{"compound": "Cr4NbN5", "space_group": "P-6m2", "method": "r²SCAN", "mean atomic volume [A^3/atom]": 9.3}
{"compound": "Ca2Cu2I", "space_group": "P63/mmc", "method": "r²SCAN", "spin polarization P of the electric current (P < 0 for minority spin) [%]": 0.0, "plasma frequency spread Δωp (max − min) [eV]": 3.64}